crystal & symmetry & system & functional & remark & shortest Hg nearest-neighbour distance [Å] & longest Hg bond length in the first coordination shell [Å] \\
\hline
Cu$_{2}$HgSiSeTe$_{3}$ & Cm & - & r²SCAN & - & 2.802 & 2.850 \\
Cd$_{5}$HgS$_{3}$TeSe$_{2}$ & Cm & - & HSE & - & 2.581 & 2.655 \\
Cu2HgSnSTe3 & Cm & - & r²SCAN & - & 2.672 & 2.838 \\
NaHgSe & C2/m & - & GGA-PBEsol & - & 2.510 & 2.611 \\
Pb$_{2}$HgO$_{2}$Cl$_{2}$ & C2/m & +2.4% biaxial strain parallel to (010), zero out-of-plane strain & r²SCAN+rVV10 & doubtful: two programs disagree under rev-vdW-DF2 & 2.070 & 2.070 \\